Computed values

At the LAK on r2SCAN geometries level, an O atom (bonded to 2 In and 2 Zn; 3.11 Å from the defect) at an O vacancy (charge +2; the missing O was bonded to 1 In, 1 Ga and 2 Zn; nearest metals In at 2.3 Å, Zn at 2.4 Å, Zn at 2.5 Å, Ga at 3.1 Å and Zn at 3.2 Å) in a-InGaZnO (In:Ga:Zn = 4:1:1) (remark: such values missed their lab check; a learned potential made the glass; includes a lasting rearrangement of the glass) shows a ¹⁷O quadrupolar coupling constant C_Q of -1.65 MHz.
At the HSE06 on r2SCAN geometries level, an O atom (bonded to 1 In, 1 Ga and 1 Zn; 3.95 Å from the defect) at an O vacancy (charge +2; the missing O was bonded to 2 In and 2 Zn; nearest metals In at 2.2 Å, In at 2.4 Å, Zn at 2.7 Å, Zn at 2.9 Å and Zn at 3.1 Å) in amorphous InGaZnO₄ generated with a cooling rate of 270 K/ps (remark: such values missed their lab check; a learned potential made the glass) shows a ¹⁷O quadrupolar coupling constant C_Q of 4.72 MHz.
According to HSE06 on r2SCAN geometries, an O atom (bonded to 2 In and 2 Zn; to 2 In and 1 Zn without the defect; 3.79 Å from the defect) at an O vacancy holding one H (charge -1; as H on metal; the missing O was bonded to 4 Zn; nearest metals Zn at 1.3 Å, Zn at 1.7 Å, Zn at 1.7 Å, Zn at 2.8 Å and In at 3.3 Å) in amorphous In-Zn-O with In:Zn = 1:3 (remark: such values missed their lab check; a learned potential made the glass; it may ionize in a larger cell; metals trap two of the electrons, and in HSE06 such forms are almost never as stable as charge +1; includes a lasting rearrangement of the glass) has a ¹⁷O quadrupolar coupling constant C_Q of 3.76 MHz.
According to r2SCAN meta-GGA, an O atom (bonded to 2 Ga and 1 Zn at 1.88 to 1.92 Å) in amorphous Ga-Zn-O with Ga:Zn = 5:1 (defect-free quenched configuration #2) (remark: such values missed their lab check; a learned potential made the glass) has a ¹⁷O quadrupolar coupling constant C_Q of 3.91 MHz and an EFG asymmetry parameter η of 0.73.
According to r2SCAN with semicore states, an O atom (bonded to 3 In and 1 Ga at 2.04 to 2.30 Å) in a-InGaZnO (In:Ga:Zn = 10:1:1) (defect-free quenched configuration #3) (remark: such values missed their lab check; a learned potential made the glass) has a ¹⁷O quadrupolar coupling constant C_Q of 0.57 MHz.
According to r2SCAN with semicore states, an O atom (bonded to 3 In and 1 Zn at 2.09 to 2.29 Å) in a-InGaZnO (In:Ga:Zn = 3:1:2) (defect-free quenched configuration #2) (remark: such values missed their lab check; a learned potential made the glass) has a ¹⁷O quadrupolar coupling constant C_Q of 4.08 MHz.
At the LAK on r2SCAN geometries level, an O atom (bonded to 3 In and 1 Zn; 2.97 Å from the defect) at an O vacancy (charge +2; the missing O was bonded to 3 In and 2 Zn; nearest metals In at 2.0 Å, In at 2.4 Å, Zn at 2.5 Å, Zn at 2.7 Å and In at 2.7 Å) in amorphous In-Zn-O with In:Zn = 1:1 (remark: such values missed their lab check; a learned potential made the glass) shows a ¹⁷O quadrupolar coupling constant C_Q of 2.13 MHz.
At the r2SCAN meta-GGA level, an O atom (bonded to 1 Ga and 3 Zn; 2.52 Å from the defect) at interstitial H (charge -1; as a hydroxyl; nearest metals Zn at 2.4 Å, Zn at 2.4 Å, Zn at 2.4 Å, Ga at 2.9 Å and Zn at 2.9 Å) in amorphous Ga-Zn-O with Ga:Zn = 1:5 (remark: such values missed their lab check; a learned potential made the glass; metals trap two of the electrons, and in HSE06 such forms are almost never as stable as charge +1) shows a ¹⁷O quadrupolar coupling constant C_Q of 3.15 MHz and an EFG asymmetry parameter η of 0.21.